monoclinic KSrBP2O8 (space group #9) | r²SCAN | 2p orbital population per O atom (occupied states): 5.1 | VBM-referenced center of mass of the occupied O 2p partial DOS: -2.58 eV
rhombohedral Ca4Pt2AgAu (space group #166) | r²SCAN | 5d orbital population per Pt atom (occupied states): 9.5 | normalized first moment of the occupied Pt 5d projected density of states about EF: -2.82 eV | 4d orbital population per Ag atom (occupied states): 9.9 | normalized first moment of the occupied Ag 4d projected density of states about EF: -5.30 eV | 5d orbital population per Au atom (occupied states): 9.8 | normalized first moment of the occupied Au 5d projected density of states about EF: -4.98 eV